wurtzite Al0.75Sc0.25N with C on 2.08% of the anion sites and O on 2.08% of the anion sites, stress-free, one quasi-random Al36Sc12CN46O cell, lowest unconstrained path found for polarization reversal in 48 formula units by r2SCAN+rVV10 -> transition-state volume per cation 22.68 Å³, c/a at the transition state 1.528, computed energy band gap (at the transition state) 2.9 eV
A-La2O3, Al incorporated on the La sublattice next to Sr incorporated on the La sublattice, charge state -1 by r2SCAN meta-GGA (remark: such values missed their lab check, which had only other elements) -> mean initial-state La 3d binding energy shift of 2 atoms at 3.2 Å from the defect centre, relative to the pristine crystal -0.08 eV, initial-state La 3d core-level shift ΔEB with respect to the perfect crystal for the atom at 5.8 Å from the defect centre -0.20 eV